[RPBE//rev-vdW-DF2] the reaction Al(N(CH3)2)2* + RhF6* → Al(N(CH3)2)2F* + RhF5* on Al/Rh-terminated RhAl(110) (remark: this method puts whole depositions too far uphill): energy change of the surface reaction, each species adsorbed on its own = -4.00 eV